First-principles data

| Crystal | Space group | Functional | E_form [eV atom⁻¹] | experiment |
|---|---|---|---|---|
| AsCa2I | No. 166 | r2SCAN+rVV10 | -1.65 | - |
| HfMoN | No. 129 | DFT-r2SCAN | -1.28 | - |
| GeS3Sr | No. 14 | r2SCAN+rVV10 | -1.28 | - |
| Ga2MgN4Sn | No. 121 | r2SCAN+rVV10 | -0.59 | - |
| GaGeNi4 | No. 26 | r2SCAN+rVV10 | -0.32 | - |
| Co7NiSi16 | Fm-3m | DFT-r2SCAN | -0.41 | - |
| Pd2Si | P-62m | DFT-r2SCAN | -0.68 | formation enthalpy = -240 kJ/mol (298 K) |
| Ba3Ga4O9 | P-1 | DFT-r2SCAN | -2.53 | - |